{"formula": "hexagonal Lu2Fe3Al", "sg": "P6_3/mmc", "case": "pair: Al Fe", "xc": "a learned potential", "ML-potential energy change for the most favourable interchange of two atoms (ML-relaxed cells, not DFT-relaxed) [eV]": 0.18, "lowest alternative site-ordering energy with the crystal as zero, by MLIP on cells optimised with the MLIP and not DFT (smallest cells, or any cell when clearly below zero) [meV per atom]": 16}
{"formula": "triclinic Si7O2N7H3", "sg": "P1", "xc": "PBEsol", "V/N [A^3/atom]": 12.9}
{"formula": "tetragonal PrPt3B", "sg": "P4mm", "xc": "PBE", "G [GPa]": 60.6, "Young's modulus E [GPa]": 162}
{"formula": "orthorhombic Mg(OH)2 (magnesium dihydroxide)", "sg": "Pmn2_1", "xc": "vdW-DF-cx", "ΔEf [eV per atom]": -1.72, "experiment": "Mg(OH)2 (P-3m1): formation enthalpy -924.2 kJ/mol (298 K, crystalline)"}
{"formula": "rhombohedral LiEu4MgN2", "sg": "R-3m", "xc": "r²SCAN", "calculated band gap Eg [eV]": 0.00}
{"formula": "orthorhombic CuBeGeO4", "sg": "Pccm", "xc": "r²SCAN", "total magnetic moment per atom [μB per atom]": 0.00}
{"formula": "tetragonal spinel zinc manganite", "xc": "r²SCAN", "calculated band gap Eg [eV]": 1.25, "experiment": "band gap 1.7 eV (spinel, p-type)"}
{"formula": "tetragonal Ti2NbN2", "sg": "I4/mmm", "xc": "r²SCAN", "total magnetic moment per atom [μB per atom]": 0.00}
{"formula": "rhombohedral NaBiTc2O6", "sg": "R3", "xc": "r²SCAN", "V/N [A^3/atom]": 12.0}
{"formula": "SbAsF8", "sg": "P21/m", "xc": "r²SCAN+D4", "calculated lowest direct bandgap [eV]": 4.75}
{"formula": "NaAgS", "sg": "P4/nmm", "xc": "HSE06", "calculated band gap Eg [eV]": 1.30}
{"formula": "K3NaPt2As4", "sg": "Pc", "xc": "r²SCAN+rVV10", "V/N [A^3/atom]": 22.2}
{"formula": "Rb2Hg3F9", "sg": "P-3m1", "xc": "r²SCAN", "energy relative to the most stable decomposition products [meV per atom]": 11, "density of states at the Fermi level [per eV per atom]": 0.27}
{"formula": "monoclinic CoMnCrO4", "sg": "C2/c", "xc": "r²SCAN+U", "volumetric mass density [g/cm³]": 5.15, "energy relative to the most stable decomposition products [meV per atom]": 10}
{"formula": "orthorhombic NaCoS2", "sg": "Pna2_1", "xc": "r²SCAN+rVV10", "total magnetic moment per atom [μB per atom]": 0.00}
{"formula": "L12 NiPt3", "sg": "Pm-3m", "xc": "PBEsol", "V/N [A^3/atom]": 14.0}
{"formula": "tetragonal AuInSe2", "sg": "P-42_1m", "xc": "HSE06", "calculated band gap Eg [eV]": 2.41}
{"formula": "monoclinic CaBe3O4", "sg": "C2", "xc": "r²SCAN", "total magnetic moment per atom [μB per atom]": 0.00}
{"formula": "orthorhombic TlCl3 (thallium trichloride)", "sg": "Fdd2", "xc": "r²SCAN", "V/N [A^3/atom]": 30.2}
{"formula": "monoclinic Na3ScIr2O9", "sg": "C2/c", "xc": "r²SCAN", "total magnetic moment per atom [μB per atom]": 0.00}
{"formula": "rhombohedral Dy3ScS6", "sg": "R3", "xc": "HSE06", "remark": "4f levels left out", "calculated lowest direct bandgap [eV]": 3.39}
{"formula": "tetragonal RbBiFe2O5", "sg": "P4/mmm", "xc": "r²SCAN+U", "volumetric mass density [g/cm³]": 6.76}
{"formula": "La3FeO5", "sg": "C2/m", "xc": "r²SCAN+U", "ΔEf [eV per atom]": -3.12}
{"formula": "calcite-type FeBO3", "sg": "R-3c", "case": "start: r²SCAN", "xc": "spin-polarised G₀W₀@r²SCAN (with PBEsol+U's spin-orbit coupling added)", "r2SCAN+G0W0 band gap with SOC [eV]": 3.25, "energy separation between spin-up and spin-down conduction band minima from single-shot GW on r2SCAN with SOC [eV]": 0.00, "energy of the lowest unoccupied d level above the conduction band minimum (G0W0 on r2SCAN, with SOC) [eV]": 0.00}